GGA-PBEsol gives a (010)-oriented surface of Ta₃AlC (Cmcm, No. 63) a work function of 4.4 eV. r²SCAN gives a (211)-oriented surface of A15 Zr₃Sn (Pm3̄n, No. 223) a work function of 3.6 eV. GGA-PBEsol gives a (100)-oriented surface of Ti₃O₄ (I4/mmm, No. 139) a work function of 2.6 eV. r²SCAN predicts that a (112̄4)-oriented surface of HfTiB₄ (P6/mmm, No. 191) has a work function of 4.1 eV. r²SCAN predicts that a (215)-oriented surface of Fe₄Co (I4/mmm, No. 139) has a work function of 4.1 eV. r²SCAN gives a (001)-oriented surface of ZrNbN (P4/nmm, No. 129) a work function of 3.0 eV. r²SCAN gives a (112̄)-oriented surface of TaPd₅ (C2/m, No. 12) a work function of 4.8 eV. r2SCAN+rVV10 predicts that a (100)-oriented surface of NaCdBi (Pnma, No. 62) has a work function of 2.9 eV. r²SCAN predicts that the (113) surface of Ti2GeSi3 (Pmmn) has a work function of 4.5 eV. GGA-PBEsol predicts that a (211)-oriented surface of MgHg₂ (I4/mmm, No. 139) has a work function of 4.1 eV. r²SCAN predicts that a (112̄)-oriented surface of Mn₂In₂Ge (P3̄m1, No. 164) has a work function of 4.2 eV. r²SCAN gives a (001)-oriented surface of CaHf₂Ir₃ (P4/mmm, No. 123) a work function of 1.9 eV.